Calculated properties

With LAK on r²SCAN geometries, we obtain for an In atom (bonded to 5 O; 3.08 Å from the defect) at an O vacancy holding one H (charge -1; as H on metal; the missing O was bonded to 1 In and 2 Ga; nearest metals Ga at 1.7 Å, Ga at 2.1 Å, Ga at 2.5 Å, In at 3.2 Å and In at 3.4 Å) in amorphous 1:2:1 indium-gallium-zinc oxide (remark: such values missed their lab check, which had only other elements; a learned potential made the glass; metals trap two of the electrons, and in HSE06 such forms are almost never as stable as charge +1; includes a lasting rearrangement of the glass) a QCC C_Q for In-115 of -283 MHz.

With r²SCAN-D4//ωB97X-D3(BJ), we obtain for the gas-phase protolysis Ru(acac)2(CO)2 + HCl → Ru(acac)Cl(CO)2 + Hacac (Hacac: acetylacetone (enol), acac: acetylacetonate) (remark: the same calculation in ωB97M-V missed its lab check on transition metals' reaction enthalpies) an enthalpy change from reactants to products at 298 K of 67.6 kJ/mol.

With harmonic transition-state theory on rev-vdW-DF2, we obtain for the surface step CHCCHCCH* + O* → CHCCHCC* + OH* on the (100) face of iridium (remark: this method missed its lab check on barriers) a log10 of the forward reaction rate per site in s⁻¹ at unit coverages and 200 °C of 4.8, a log10 of the forward reaction rate per site in s⁻¹ at unit coverages and 300 °C of 6.3, a log10 of the forward reaction rate per site in s⁻¹ at unit coverages and 400 °C of 7.3 and a log10 of the reverse rate coefficient in s⁻¹ per surface site at 300 °C, for unit coverages of the reacting species of 8.3.

With r2SCAN, we obtain for an O atom (bonded to 2 In and 2 Zn; 3.28 Å from the defect) at an O vacancy with one H 2.5 Å away (charge -1; as H on metal; the missing O was bonded to 1 In and 3 Zn; the metals nearest to the vacant site are Zn at 1.5 Å, Zn at 1.7 Å, In at 2.1 Å, Zn at 2.1 Å and Zn at 3.1 Å) in indium zinc oxide (amorphous, 1 In per 3 Zn) (remark: not checked against measurements; a learned potential made the glass; it may ionize in a larger cell; metals trap two of the electrons, and in HSE06 such forms are almost never as stable as charge +1; without the cell's charged background, about 0.2 eV higher per unit of positive charge; with the core hole its sign may differ) an initial-state O 1s core-level binding energy shift relative to the O average in the defect-free film of -0.11 eV and an O 1s binding energy shift in the initial-state approximation, relative to the same atom without the defect of -0.05 eV.